Calculated properties

Q: What does PBEsol give for NaNbWO6 [Imma]?
A: The ΔEf is -2.34 eV/atom.

Q: What does PBE give for a two-dimensional crystal of VCl3?
A: The largest on-site spin moment is 1.911 μ_B.

Task: estimate the PET-OMat-S+D3(BJ) (machine-learned potential) result for Ti2CO2 [I-4m2] (+2.4% biaxial strain in the (110) plane).
Answer: cell volume per atom 12.4 A^3/atom

In experiments on SnS (Pnma), the longitudinal speed of sound is 3715 m/s, or 3.715 km/s (ultrasonic pulse echo) and the transverse speed of sound is 1701 m/s, or 1.701 km/s (ultrasonic pulse echo). In experiments on SnS (phase not stated), the Debye temperature is 270 K (80 K).
Q: What does LDA give for rocksalt SnS [Fm-3m, No. 225]?
A: The longitudinal sound velocity vl (polycrystalline) is 4.557 km s⁻¹, the aggregate shear-wave velocity VS is 2.519 km s⁻¹ and the θD from the mean sound velocity is 293.2 K.

Q: What does LDA give for ZnCdO2 [P4/mmm] (+2.4% biaxial strain in the (100) plane)?
A: The lowest optical phonon frequency at Γ (imaginary shown as negative) is -124.5 cm^-1.

Task: estimate the revPBE result for YScInN3 [P3m1, No. 156] (remark: doubtful: it includes the strain energy of another functional's geometry).
Answer: ΔEf -1.14 eV/atom

Q: What does MACE-MPA-0 (machine-learned potential) give for CrFePtNi [Pmm2] (+1.5% biaxial strain in the (100) plane)?
A: The cell volume per atom is 13.1 A^3/atom.

Task: estimate the PBEsol result for RuCo2Cu [Imm2, No. 44] (-4.5% uniaxial strain along [010], other dimensions held) (remark: doubtful).
Answer: E_strained − E_unstrained 31.47 meV atom⁻¹